Y2Ni3 [Cmce] | r2SCAN | spectral extent of optical hyperbolicity 0.00 eV | avg. Im ε_inter for λ from 800 to 2500 nm 42
MgNi9Sb2 [P4/mmm] | r2SCAN | net spin magnetic moment including spin–orbit interaction 0.95 μB per formula unit
BaIn8 [I4/mmm] | r2SCAN | principal EFG component Vzz at the Ba site -0.35 ×10²¹ V/m² | Ba-site field-gradient asymmetry parameter 0.00 | Ba NQCC (absolute value) 2.02 MHz | Ba NQR frequency ν_NQR (highest line) 1.01 MHz
Cu5Zn2Ga [I4/mmm] | r2SCAN | incompressibility 141 GPa
Ba4PdPt3 [Pmm2] | r2SCAN | real part ε1 of the complex permittivity for 633 nm light 5.0 | imaginary part of the relative permittivity at 633 nm 12
Ba5Sr24 [R3m] | r2SCAN | electronic DOS at the Fermi energy 0.91 per eV per atom
Bi3CsSe5 [Pnma] | r2SCAN+rVV10 shifted to the HSE06 gap | na(589 nm) 3.90 | RI at 589 nm (along b) 4.35 | n (E ∥ c, λ = 589 nm) 4.93
AuLa3N [Cmcm] | r2SCAN+rVV10 | occupation n_5d per La atom 2.0 | occupied La 5d band centre relative to EF -1.88 eV | occupation n_4f per La atom 0.2 | occupied La 4f band centre relative to EF -2.05 eV | occupation n_5d per Au atom 9.5 | occupied Au 5d band centre relative to EF -5.05 eV
Li6O6Os [R-3] | r2SCAN | splitting between the top valence band and the next same-spin band 0.01 eV
AlCrMnW [F-43m] | r2SCAN | V/N 13.1 Å^3/atom
Mg7Si8O22(O2) [C2/m] | r2SCAN | elastic stiffness constant C46 -9.4 GPa
AuCu4Pd5 [P4/mmm] | r2SCAN | elastic stiffness constant C11 191 GPa | elastic stiffness constant C12 159 GPa | elastic stiffness constant C13 163 GPa | elastic stiffness constant C33 192 GPa | elastic stiffness constant C44 96.3 GPa | elastic stiffness constant C66 83.5 GPa
CaYIn2Te4 [P2/m] | r2SCAN+rVV10 | Fermi-level density of states g(EF) in the presence of SOC 0.45 per eV per atom
C16H12Cl2O2S [P-1] | r2SCAN+rVV10 | formation energy relative to the convex hull 238 meV/atom | cohesive energy (E_coh) 5.05 eV atom⁻¹ | theoretical density 1.62 g/cc
Ac2CoCuO6 [C2/m] | r2SCAN+U | calculated VBM–CBM gap 0.20 eV
Ga3NbZn3 [R-3m] | r2SCAN | real part ε1 of the complex permittivity for 633 nm light 8.2 | imaginary part of the relative permittivity at 633 nm 11